Calculations on the (11-20) surface of Hf2ZrNbN4 (P-6m2) (4.6 Å film) with PET-MAD-S 1.6 (machine-learned potential) yield an E$_{surf}$ of 2.77 J m⁻².
Calculations on tetragonal PbSr$_{4}$S$_{5}$(110) (I4/m, tetragonal) (thickness t = 20.0 Å) with HSE yield an E$_{surf}$ of 0.64 J m⁻².